Simulation summary

r²SCAN+rVV10 gives a surface Hf atom (bonded to 6 O, and to C of the adsorbate; 3.1 Å below the adsorbate-free surface's top heavy atom; one of 2 alike) beside intact adsorbed CH2 on amorphous HfO2 with 6.7 OH per nm² (coverage 0.84 per nm²) (remark: one small patch, and a learned potential made the glass; at best metastable, as a reacted form is lower; a bond of the surface opens) a shortest Hf–O bond of 2.02 angstrom, a longest Hf-O bond distance of 2.24 angstrom and a bond length between surface Hf and adsorbate C of 2.54 angstrom. HSE predicts that Al on Si's site next to interstitial Li in alpha-quartz SiO2 (P3221) (charge -1, spin 1/2, about C1 symmetry, nucleus: O with 2 Si at 1.60 to 1.63 Å, 3.34 Å from the atom with the most spin) (remark: this charge is never the stable one) has a p contribution to the site's PAW-sphere spin magnetisation of 0.019 electrons. HSE06 on r²SCAN geometries gives a Zn atom (bonded to 4 O; to 5 O without the defect; 2.31 Å from the defect) at an O vacancy (charge +2; the missing O was bonded to 2 In, 1 Ga and 1 Zn; nearest metals In at 2.1 Å, Zn at 2.3 Å, Ga at 2.5 Å, In at 2.7 Å and In at 3.4 Å) in amorphous In-Ga-Zn oxide (In:Ga:Zn = 4:2:3) (remark: such values missed their lab check; a learned potential made the glass) a zinc-67 quadrupolar coupling C_Q of 31.3 MHz. r²SCAN gives Ge at the Σ5 (001) twist boundary in face-centred cubic Cu (one solute per 0.64 nm² of boundary area) (remark: not checked against measurements) a surface segregation energy from a substitutional site in bulk Cu, solute at its most stable site on either fracture surface (negative if bound) of -0.71 eV. ωB97X-D3(BJ) predicts that gaseous Ag(MeCp)⁺ (doublet, cation of: (methylcyclopentadienyl)silver) has a center-to-ligand d_min(Ag–C) of 2.238 angstrom and a max. central atom-ligand distance d(Ag-C) of 3.521 angstrom. r²SCAN ΔSCF on r²SCAN+rVV10 geometries gives a surface O atom (bonded to H and Ga, and to Ti of the adsorbate; 1.2 Å below the adsorbate-free surface's top heavy atom) beside the adsorbed product of the step O-TiCl3* + H2O → O-TiCl2(OH)* + HCl (earlier: TiCl4 binds at O-H and loses Cl as HCl) on a-InGaZnO4 functionalized with OH at 6.9 groups/nm² (surface concentration Γ = 0.86 nm⁻²) (remark: its lab check passed, but had no case like this; one small patch, and a learned potential made the glass; the surface is metastable, as it has a lower form; the product may have lower forms) an O 1s binding energy (referenced to the vacuum level of the adsorbate-free surface, calibrated to one measured line) of 536.61 eV, an O 1s binding energy shift relative to the substrate peak of 2.07 eV, a ΔBE_initial(O 1s) vs. substrate peak of 0.98 eV and a final-state term of ΔE_B(O 1s) relative to the substrate peak of 1.09 eV. binary-encounter-Bethe (BEB) theory on G0W0 levels//ωB97X-D3(BJ) gives gaseous HfMeCl2 (name: dichloro(methyl)hafnium) (remark: not checked against measurements) an electron-impact TICS at 8 eV of 0.0537 Å², an electron-impact TICS at 10 eV of 0.347 Å², an electron-impact TICS at 12 eV of 0.782 Å², an electron-impact TICS at 15 eV of 2.90 Å², an electron-impact TICS at 20 eV of 6.66 Å² and an electron-impact TICS at 30 eV of 11.3 Å². harmonic transition-state theory on r²SCAN+rVV10//rev-vdW-DF2 predicts that CH3NCH2CH(CH3)O(ads) → CH3CHCH2NCH3(ads) + O(ads) on Al/Cu-terminated θ-CuAl2(101) (remark: the same calculation in rev-vdW-DF2 missed its lab check on barriers) has a log10 of the forward rate coefficient in s⁻¹ at 200 °C of 4.6, a log10 of the forward rate coefficient in s⁻¹ at 300 °C of 6.1 and a log10 of the forward rate coefficient in s⁻¹ at 400 °C of 7.3. r²SCAN+rVV10 gives a shorted Hf0.5Zr0.5O2-based FeCAP (Pca21 phase, (001) orientation) with Ni(001) electrodes (6 cation layers, ordered alloy, fcc Ni strained to match the film, abrupt interfaces, single domain, polarization referenced to cubic fluorite, layers numbered along the polarization direction) (remark: not checked against measurements) a DOS at the Fermi level in cation layer 1 of 0.037 per eV per cation, a DOS at the Fermi level in cation layer 2 of 0.0021 per eV per cation, a DOS at the Fermi level in cation layer 3 of 0.00016 per eV per cation, a DOS at the Fermi level in cation layer 4 of 0.00040 per eV per cation, a DOS at the Fermi level in cation layer 5 of 0.0043 per eV per cation and a DOS at the Fermi level in cation layer 6 of 0.071 per eV per cation. HSE predicts that Pca2₁ HfO2 with Ca on 3.12% and Ta on 6.25% of the cation sites (zero external stress, one Hf29Ta2CaO64 SQS supercell, one domain, index 1 for the long axis and 3 for the polar axis, pointing along P relative to fluorite) (remark: not checked against measurements) has a piezoelectric constant e33 of -1.27 C/m2, a piezoelectric constant e31 of -1.98 C/m2, a piezoelectric constant e32 of -1.42 C/m2, a piezoelectric constant e15 of -0.30 C/m2 and a piezoelectric constant e24 of 0.57 C/m2. r²SCAN with semicore states gives a Zn atom (bonded to 4 O at 1.92 to 2.00 Å) in amorphous multicomponent oxide with In, Ga and Zn cations in a mole ratio of 2:1:3 (pristine, quenched model 7) (remark: such values missed their lab check; a learned potential made the glass) a zinc-67 quadrupolar coupling C_Q of -13.8 MHz. r²SCAN gives InP (F-43m) with B on 3.12% of the In sites (6.1×10²⁰ cm⁻³) (periodic array of neutral dopants, at the undoped r2SCAN+rVV10 lattice, no spin-orbit coupling) (remark: the same calculation in HSE06 missed its lab check) a calculated E_g(doped) − E_g(undoped), taken between host-like band edges of -0.159 eV. DD-RSH-CAM predicts that vanadium replacing Al in cubic ordered AlSb0.125As0.875 (F-43m, No. 216) (ordered-alloy host, Wyckoff position 16e, coordinated by 3 As and 1 Sb (mean bond length 2.49 Å)) (remark: this method missed its lab check) has a q_max (stable charge states) of 0.00 e and a lower end of the stable charge-state range of -1 e. r²SCAN on r²SCAN+rVV10 geometries gives Ta-doped 2H-MoTe2 (P63/mmc) with 4.17% of Mo sites substituted (5.4×10²⁰ cm⁻³) (layered bulk, periodic dopants (q = 0), undoped r2SCAN+rVV10 cell, w/o SOC) (remark: not checked against measurements) a Fermi velocity relative to that of the undoped band, corrected for supercell zone folding of 0.91, an unfolded spectral weight at the Fermi level of 78 %, a Ta character of the band at the Fermi surface of 4.8 % and a band weight on replaced host atom (undoped, at FS) of 2.9 %. optB88-vdW//rev-vdW-DF2 gives splitting of Ir(CH2CHCH2)(CO)3* into Ir(CO)3* and CH2CHCH2* on the (111) face of iridium with preadsorbed oxygen at 7.4 × 10¹⁴ cm⁻² (1.61 nm² surface supercell) (remark: the same calculation in rev-vdW-DF2 missed its lab check on clean surfaces' barriers; the barrier may be far too high, as the path may not begin at the reactant's lowest pose; a lower path, on which other bonds change too, may exist) an E_a,app (from the gas-phase reactant) of -0.73 eV and a transition-state destabilisation relative to the clean surface, both energies referenced to the gas (positive = less stable) of 2.41 eV. r²SCAN on r²SCAN+rVV10 geometries predicts that an N atom (bonded to 2 C and Hf; one of 2 alike) of intact adsorbed Hf(NMe2)4 on adsorbate-free (100) surface of Si0.5Ge0.5 with p(2×2)-ordered tilted dimers (surface concentration Γ = 0.82 nm⁻²) (remark: one random arrangement of the alloy; a bond of the surface opens) has a Bader atomic charge q(N) in the electronic ground state of -1.26 e, a net Bader charge of the core-ionized nitrogen atom, core-hole charge included of -1.19 e and a screening electrons gained by the adsorbate with the core hole (Bader count, which overstates charge transfer) of 0.31. r²SCAN gives an extra S atom in amorphous Ti42Si8N50 (in one cell, at the most stable site, with nearby atoms Ti 2.37, Ti 2.48, Ti 2.53, Ti 2.57 Å away) (remark: a most stable site has a host atom moved to another place, and a lower one may have been missed; a learned potential made the glass) a vibrational frequency ν_min of S (lowest of 3 modes, fixed host) of 195 1/cm, a ν_2 of S (fixed host, ν_1 ≤ ν_2 ≤ ν_3) of 257 1/cm and a frequency of the highest of three localized S vibrations with the host held fixed of 364 1/cm. optB88-vdW//rev-vdW-DF2 gives the reaction Al(EtCp)(CH3)* → Al(CH3)* + (EtCp)* on Al-terminated Ni2Al3(10-11) (remark: this method puts whole depositions too far uphill; an adsorbate's ring lies on the surface, and has nearly left its metal) a reaction energy at infinite separation of the adsorbed species of -0.95 eV. DD-PBE0 on HSE06 geometries gives a defect pair of Ca replacing Ga and Fe replacing Ga in GaN (gallium nitride) (charge +1, spin 5/2, about Cs symmetry, nucleus: Ca with 4 N at 2.20 to 2.31 Å, part of the defect, 3.2 Å from the atom with the most spin) (remark: the ground state is unsure) a ⁴³Ca nuclear quadrupole coupling constant of -3.43 MHz and a site spin magnetisation (Voronoi-cell integration) of 0.038 electrons. DD-r²SCAN gives a defect pair of Sc replacing Hf and a H interstitial defect in ordered Hf0.5Zr0.5O2 (Pc, No. 7) (ordered alloy, lowest-energy configuration for each charge state) (remark: not checked against measurements) an ε(0/2-) − E_v of 4.60 eV, a rate of change with pressure of E_T − E_V for the (0/-2) level of 9 meV/GPa and a pressure coefficient of E_C − ε(0/-2) of 5 meV/GPa. RPBE on rescaled r²SCAN geometries gives cleavage fracture on a (100) plane decorated with Cr_Mo substitutional defects in cubic Mo (Im-3m, No. 229) (2.52 Cr atoms/nm² (1 per 4 primitive surface cells), charge-neutral supercell, cleaved between atomic layers 1.58 Å apart) (remark: not checked against measurements; may be of another magnetic state) a change in the work of rigid separation from the pure host value, per chromium atom of -0.77 eV, a maximum traction under rigid separation (estimated at the r2SCAN peak-traction opening) of 36.0 GPa and a relative shift of the maximum traction from the pure-crystal value, estimated at the opening of maximum traction in r2SCAN of -3.1 %. HSE06 ΔSCF on r²SCAN geometries gives Be on Si's site next to interstitial O in 4H-SiC (P63mc) (4H polytype, charge 0, on the Si site with 4 C at 1.89 to 1.90 Å, atom: C with 1 O at 1.58 Å and 3 Si at 1.86 to 2.00 Å, 1.6 Å from the defect) (remark: such values missed their lab check) a C 1s core-level shift relative to the same site in the perfect crystal of 2.03 eV and a C 1s core-level shift with respect to the site-averaged pristine bulk value of 2.06 eV. HSE gives Cr replacing Ti in rutile (O2Ti) (charge +1, spin 1/2, about C1 symmetry, nucleus: Cr with 6 O at 1.62 to 2.25 Å, part of the defect and with the most spin) (remark: transition-metal guests' couplings missed their lab check; the orbital term is left out, and may be large) a ⁵³Cr A-tensor principal component of smallest magnitude of 3.17 MHz, a ⁵³Cr principal hyperfine coupling constant (intermediate in magnitude) of -4.03 MHz, a largest-magnitude principal HFCC A_ii(⁵³Cr) of 81.9 MHz and a core-polarization correction to the Fermi-contact hyperfine coupling of chromium-53 of 65.3 MHz. PBE0-D3(BJ)//ωB97X-D3(BJ) gives Cl⁻ production by DEA to gas-phase SbCl2(NiPr2) with SbCl(NiPr2) as the neutral fragment (remark: not checked against measurements) a thermodynamic threshold energy at 0 K of -0.02 eV.